Calculated properties

free-standing defect-free graphene with one Li adatom, at 2% biaxial tensile strain, saddle-point geometry for through-sheet diffusion by r2SCAN+rVV10 (remark: the spin state depends on the k-mesh) => site-projected moment of Li (Hirshfeld scheme) 0.00 μ_B, total magnetic moment 0.0 μ_B